1. AuSiAsTe in I212121: r2SCAN+rVV10 formation energy from the elements 0.0 eV/atom
2. tetragonal Yb3SiO5 in I4/mcm: r²SCAN formation energy from the elements -3.1 eV/atom
3. orthorhombic Na2PtSe2 in Cmc21: r²SCAN formation energy from the elements -1.0 eV/atom
4. tetragonal Rb2KAlF6 in I-4: HSE06 formation energy from the elements -3.3 eV/atom
5. Hf2NiCu in Amm2: PBE formation energy from the elements -0.3 eV/atom
6. hexagonal ordered K2.5Na0.5P in P-6m2: r²SCAN formation energy from the elements -0.4 eV/atom
7. rhombohedral KCu4Sb2 in R-3m: r²SCAN formation energy from the elements -0.2 eV/atom
8. BaCO3 in Pmmn: PBE formation energy from the elements -2.2 eV/atom [lab value: BaCO3 (Pnma): formation enthalpy = -1218 kJ/mol, or -2.525 eV/atom (298 K)]
9. tetragonal BiZnO2Cl in P4mm: r2SCAN+rVV10 formation energy from the elements -1.5 eV/atom
10. orthorhombic Eu2BeSi3 in Fmmm: r²SCAN formation energy from the elements -0.6 eV/atom
11. cubic Sc2OsRh in Fm-3m: r²SCAN formation energy from the elements -0.7 eV/atom
12. tetragonal CeCoPa2O8 in P42/nnm: r2SCAN+U formation energy from the elements -3.5 eV/atom